Calculated properties

With r²SCAN+U, we obtain for NiFeF6 (space group No. 123) a density of 3.48 g/cm³, an energy above competing phases of 68 meV/atom and a states at Fermi level of 0.12 per eV per atom.

Calculations on CsNb2Cl5 (space group I4mm) with r²SCAN+rVV10 yield a density of 3.41 g/cm³, an energy above competing phases of 589 meV/atom, a cohesive energy of 3.79 eV/atom and a states at Fermi level of 0.33 per eV per atom.

With r²SCAN, we obtain for Pd2ZnP (space group No. 31) a density of 8.65 g/cm³, an energy above competing phases of 128 meV/atom, a cohesive energy of 3.69 eV/atom and a states at Fermi level of 0.30 per eV per atom.

Calculations on B2O3 (space group No. 167) with PBE yield a density of 3.64 g/cm³, an energy above competing phases of 833 meV/atom and a cohesive energy of 5.91 eV/atom. When B2O3 (amorphous, vitreous) is measured, the density is 1.8766 g/cm³ (273 K). When B2O3 (phase not stated) is measured, the cohesive energy is 6.467 eV per atom (heats of formation).

With r²SCAN, we obtain for Na2HgPb (space group No. 63) a density of 6.55 g/cm³, an energy above competing phases of 24 meV/atom, a cohesive energy of 1.60 eV/atom and a states at Fermi level of 0.22 per eV per atom.

Calculations on NaTl-type LiZn (space group Fd-3m) with PBE yield a density of 4.11 g/cm³, an energy above competing phases of -70 meV/atom, a cohesive energy of 1.58 eV/atom and a states at Fermi level of 0.31 per eV per atom.

With r²SCAN, we obtain for EuZr(BO3)2 (space group P-31c) a density of 4.89 g/cm³, an energy above competing phases of 5 meV/atom and a cohesive energy of 6.86 eV/atom.

With rev-vdW-DF2, we obtain for LiErS2 (space group No. 166) a density of 5.02 g/cm³ and an energy above competing phases of 25 meV/atom.

Calculations on CaMnNi4 (space group No. 216) with r²SCAN yield a density of 6.71 g/cm³, an energy above competing phases of 69 meV/atom, a cohesive energy of 4.10 eV/atom and a states at Fermi level of 0.58 per eV per atom.

Calculations on NiSnO3 (space group R-3) with r²SCAN yield a density of 6.75 g/cm³, an energy above competing phases of 62 meV/atom and a cohesive energy of 4.81 eV/atom.

With r²SCAN, we obtain for CePtSi (space group No. 109) a density of 9.41 g/cm³, an energy above competing phases of -57 meV/atom, a cohesive energy of 5.98 eV/atom and a states at Fermi level of 1.01 per eV per atom.

Calculations on CaCuO2Br (space group No. 63) with r²SCAN+rVV10 yield a density of 4.24 g/cm³ and a cohesive energy of 4.48 eV/atom.